At the DFT-r2SCAN level, LiLa2FeO6 (lithium lanthanum iron oxide) (R-3, #148) (-3% (11-20) biaxial strain) (remark: not the ground state; doubtful) shows a CBM effective mass of 1.41 m₀. When unstrained GaInO3 (β-Ga2O3 type, C2/m) is measured, the band gap is 3.3 eV (approximate). According to DFT-HSE06, hexagonal GaInO3 (P63/mmc, #194) ([11-20]–[0001] shear strain: +1.12%) has a calculated bandgap energy of 3.3 eV. At the r2SCAN-L level, Ta3Rh3Cu4 intermetallic (P3m1, #156) (remark: doubtful: it includes the strain energy of another functional's geometry) shows a heat of formation of 0.1 eV per atom. According to DFT-r2SCAN, SnAl2SrBa2O9 (P-3m1, #164) has a heat of formation of -2.7 eV per atom. At the MS1 level, TeAsI (Cm, #8) (ordered, space group Pm, 50% unlike pairs) (remark: doubtful: it includes the strain energy of another functional's geometry) shows a ΔE vs. P21/m order of 10.02 meV per atom. According to rev-vdW-DF2, Bi3InSe6 (bismuth indium selenide) (R-3m, #166) (ordered, space group R-3m, 17% unlike pairs) has an atomic volume of 28 Å3/atom. According to MS1, Co2FePd intermetallic (P4/nmm, #129) has a calculated bandgap energy of 0.0 eV. According to PET-OMAD-S (machine-learned potential), ScHf2TaC4 (scandium hafnium tantalum carbide) (P2/m, #10) has a G_VRH of 168.7 GPa, a polycrystalline Young's modulus (Hill) of 408.2 GPa, a polycrystalline Poisson's ratio ν (Hill average) of 0.210, a longitudinal wave speed cL in a polycrystal of 6.437 km s⁻¹, a transverse elastic wave velocity in the polycrystal of 3.901 km s⁻¹ and an elastic-constant Debye temperature TD of 563.6 K.